First-principles data

Within r²SCAN, a neutral Sb vacancy in Ca2Sb2O7 (Fd-3m) (44-atom cell) is found to have a cell spin magnetic moment of 5 μB and a largest atomic spin magnetic moment of 0.546 μB.
A neutral Si vacancy in a sheet of AlPSiS (48-atom cell) was studied in GAM, where its cell spin magnetic moment equals 2 μB and its largest atomic spin magnetic moment equals 0.178 μB.
Within LC-ωPBE, Nb substituting for Si in CuSiO3 (Pmma) (1 in 8) (remark: not the ground state) is found to have a cell spin magnetic moment of 7 μB and a largest atomic spin magnetic moment of 0.736 μB.
A neutral In vacancy (site 3 of 8) in In8Te3Se4S (P3m1) (48-atom cell) was studied in rVV10 (remark: doubtful: the moment doesn't fit the electron count, so bands are partly filled on this k-mesh), where its cell spin magnetic moment equals 0.555 μB and its largest atomic spin magnetic moment equals 0.051 μB.
Within r²SCAN+D3(BJ), nitrogen-site sulfur in C3N (#65) (dopant: S, 12.5%) is found to have a cell spin magnetic moment of 0.990 μB and a largest atomic spin magnetic moment of 0.397 μB.
A neutral Mg-on-Ti antisite in inverse spinel Mg2TiO4 (Imma) (28-atom cell) was studied in r²SCAN, where its cell spin magnetic moment equals 2 μB and its largest atomic spin magnetic moment equals 0.303 μB.
Within r²SCAN, a neutral arsenic vacancy defect in ZnMnAsO (#129) (supercell of 32 atoms) (remark: doubtful) is found to have a cell spin magnetic moment of 0.141 μB.
Cu substituting for Co in NaGdCoWO6 (P21) (1 in 4) was studied in HSE, where its cell spin magnetic moment equals 38 μB and its largest atomic spin magnetic moment equals 6.941 μB.
Within r²SCAN, oxygen-site nitrogen (site 1 of 3) in high-pressure delta-vanadium pentoxide (dopant: N, 3.33%) is found to have a cell spin magnetic moment of 1 μB and a largest atomic spin magnetic moment of 0.689 μB.
Within WC, zinc-site iron (site 2 of 2) in MgCd2Zn2O5 (#8) (1 in every 6 substituted) (remark: doubtful: the moment doesn't fit the electron count, so bands are partly filled on this k-mesh) is found to have a cell spin magnetic moment of 4.815 μB and a largest atomic spin magnetic moment of 3.899 μB.
Calcium-site bismuth in a sheet of CaMgSbI (1 in every 8 substituted) was studied in LDA (remark: doubtful), where its cell spin magnetic moment equals 0.461 μB and its largest atomic spin magnetic moment equals 0.090 μB.
Within r²SCAN, a neutral native oxygen interstitial in BaRhBiO6 (#149) (supercell of 27 atoms) is found to have a cell spin magnetic moment of 6 μB and a largest atomic spin magnetic moment of 0.962 μB.
Within r²SCAN+rVV10, iron-site manganese in Sr3HfFe2O9 (#164) (1 in every 6 substituted) is found to have a cell spin magnetic moment of 23 μB.
Ge substituting for O in NiO (R-3m) (1 in 32) was studied in M08-HX, where its cell spin magnetic moment equals 0.000 μB and its largest atomic spin magnetic moment equals 1.713 μB.
Within LDA, indium-site mercury (site 2 of 3) in In3Al5P6As2 (#6) (1 in every 6 substituted) (remark: doubtful) is found to have a cell spin magnetic moment of 0.001 μB and a largest atomic spin magnetic moment of 0.000 μB.
Cd substituting for Ge in α-quartz GeO2 (P3121) (11.1% Cd) was studied in rVV10, where its cell spin magnetic moment equals 2 μB and its largest atomic spin magnetic moment equals 0.555 μB.